Calculated properties

Calculations on MnInGaF6 [No. 149] with r2SCAN+U yield a root-mean-square displacement of fluorine along the c axis at 298 K of 0.193 Å and a √⟨u_⊥c²⟩ of F at 298 K of 0.163 Å.